Calculations on tetragonal SrAu2Al2 in I4/mmm with r2SCAN meta-GGA yield an imaginary part of the interband dielectric function averaged over 800–2500 nm of 24.0, an average 700–1350 nm optical absorption per particle volume for a small spherical nanoparticle in water of 5.2 μm² per μm³ and an average 400–700 nm optical absorption per particle volume for a small spherical nanoparticle in water of 21.0 μm² per μm³.